Computed values

Within r²SCAN, MgCuGe2O6 (C2/c, monoclinic) is found to have a formation energy from the elements of -1.82 eV per atom.
Ba4YRu3O12 (Cm) was studied in r²SCAN shifted to the HSE06 gap, where its refractive index n (λ → ∞) equals 2.50, its clamped-ion dielectric permittivity ε(∞) equals 6.23, its refractive index at a wavelength of 589 nm equals 3.36, its double refraction at long wavelengths equals 0.630, its Δn(589 nm) equals 1.989 and its direct optical absorption onset E_onset at 1 μm⁻¹ equals 1.74 eV.